When hexagonal Ni2In (at 4 GPa) is calculated with DFT-LDA (remark: doubtful), the DOS near EF (about ±0.2 eV) is 0.630 states/eV per atom. When BaAl2HfO6 (P4/mmm) is calculated with DFT-LDA, the directional harmonic mean hole mass ⟨1/mh*⟩⁻¹ is 2.113 m_0. When HfTi6N7 (I4/mmm) is calculated with DFT (PBEsol), the formation energy from the elements is -1.9 eV per atom. We ran GFN1-xTB (tight binding) on CoNb3S6 (P6322) (+3% biaxial strain in the (0001) plane) and found that its calculated bandgap is 0.0 eV. In experiments on unstrained CoNb3S6 (P6322), the band gap is 0 eV (metallic, no gap). When trigonal selenium (P3221) (+0.8% biaxial strain in the (0001) plane) is calculated with DFT-LDA, the electron band mass is 0.07 m_0. When Lu2GaScO6 (P-6m2) (+4.5% uniaxial strain along [1-100]) is calculated with vdW-DF2, the calculated Eg^dir is 2.942 eV. When LiAlTe2 (lithium aluminum telluride) (Amm2) is calculated with DFT-LDA, the formation energy from the elements is -0.5 eV per atom. We ran DFT (PBEsol) on LuLiH2F2 (R3m) (at 8 GPa) and found that its volume is 10 Å³ per atom. When Ga6InAlN8 (P-42m) (+1% biaxial strain in the (001) plane, other dimensions held) is calculated with PET-OMAD-S (machine-learned potential), the energy relative to the unstrained structure is 2.775 meV atom⁻¹ and the average in-plane stress (σxx + σyy)/2 (tensile > 0) is 3.693 GPa. We ran r2SCAN+rVV10 on WTiMo2S8 (Pm) and found that its DOS near EF (about ±0.4 eV) is 0.381 states/eV per atom. We ran PBE+D2 on CuGaF2Cl2 (P4mm) (remark: doubtful) and found that its DOS near EF (about ±0.2 eV) is 0.296 states/eV per atom. When Zr3Pb3C4Ge2 (P3m1) is calculated with DFT-LDA (remark: doubtful: it includes the strain energy of another functional's geometry), the formation energy from the elements is 0.5 eV per atom. When YBiTe3 (R3m) is calculated with MACE-MPA-0+D3(BJ) (machine-learned potential), the volume is 33 Å³ per atom. We ran DFT (PBEsol) on PbS (F-43m) and found that its mass density is 5.695 g/cm³, its average nearest-neighbor distance ⟨dNN⟩ is 2.830 Å, its a is 6.535 Å and its ⟨d⟩ from the Pb site to its 4 NNs is 2.830 Å. Experimentally, PbS (phase not stated) has a density of 7500 kg/m³, or 7.5 g/cm³ (cubic). We ran PBE+U on delafossite CuAlO2 (R-3m) and found that its calculated Eg^dir is 3.286 eV. When LaNi2As2 (I4/mmm) is calculated with DFT (PBEsol), the formation energy from the elements is -0.9 eV per atom.